Simulation summary

a single Cu adatom at an A step (with a square microfacet), with Ti in every second site of its edge, of Cu(111) | r2SCAN+rVV10 (remark: the added element's arrangement is assumed) | adatom energy at the step bottom relative to the terrace -0.722 eV
isolated rhodium adatom at a B step on Rh(111) | RPBE | adatom energy at the step bottom relative to the terrace -0.818 eV
single Ir adatom at an W-substituted B-type step of Ir(111), with every second edge atom replaced by W | PBEsol (remark: the added element's arrangement is assumed) | adatom energy at the step bottom relative to the terrace -1.394 eV
lone Ru adatom at an A step (square microfacet) of Ru(0001), with Ta at every third step-edge site | RPBE (remark: the added element's arrangement is assumed) | adatom energy at the step bottom relative to the terrace -1.053 eV
a single Mo adatom at a close-packed step, with Ag in every second site of its edge, of Mo(110) | r2SCAN+rVV10 (remark: the adatom is metastable, as it's lower once it enters or rearranges the surface; the slab's magnetism may be an artefact; the added element's arrangement is assumed) | adatom energy at the step bottom relative to the terrace -0.684 eV